According to vdW-DF-cx, Mo3Rh2Ni in P-6m2 (remark: doubtful: it includes the strain energy of another functional's geometry) has an enthalpy of formation of -0.03 eV atom⁻¹.

According to AFQMC, KCsH$_2$ in R3m has a cohesive energy of the solid of 1.809 eV atom⁻¹.

At the HSE06 level, CoIr3Sb4S4 in R3 shows a volumetric mass density of 9.675 g cm⁻³, an average nearest-neighbor distance of 2.426 angstrom, a lattice constant a of 8.465 angstrom, a cell length c of 10.38 angstrom and a S-site bond length averaged over the 4 nearest neighbours of 2.440 angstrom.

At the SCAN+rVV10 level, RuZrSe in F$\bar{4}$3m (in the ZrRuTe lattice) shows an electronic density of states near the Fermi level (within about 0.2 eV) of 0.208 states/eV per atom and a mean magnitude of the group velocity on the Fermi surface of 2.407 10⁵ m/s.

According to r²SCAN, AgK$_2$Cs$_3$Sb$_2$ in R$\bar{3}$m (remark: without LO-TO splitting) has a maximum zone-center phonon frequency (no LO-TO splitting) of 178 1/cm.

According to r2SCAN+D3(BJ), Al$_2$AgNaS$_4$ in I$\bar{4}$ (-1% equibiaxial strain in (001)) has a strain energy of 0.561 meV atom⁻¹ and an average in-plane stress (σ$_{xx}$ + σ$_{yy}$)/2 (tensile > 0) of -0.419 GPa.

At the PBEsol level, Ti4CN3 in Pmmm shows a bulk modulus of 292 GPa.

At the N12-SX level, LaPt4Ag in F-43m shows an electronic density of states near the Fermi level (within about 0.2 eV) of 0.532 states/eV per atom.

According to PET-MAD-S 1.6 (machine-learned potential), Cu$_4$HfSc in P4/mmm has an enthalpy of formation of -0.20 eV atom⁻¹.

According to SevenNet-0 (machine-learned potential), CrTe$_2$ in Pa$\bar{3}$ has a cell volume per atom of 24.6 A^3/atom.

According to HISS+SOC, AlTiC$_2$ in P4/mmm has a cell volume per atom of 9.8 A^3/atom.

At the SCAN level, Ga$_2$SbSe in P4/mmm shows a calculated E$_{gap}$ of 0.00 eV.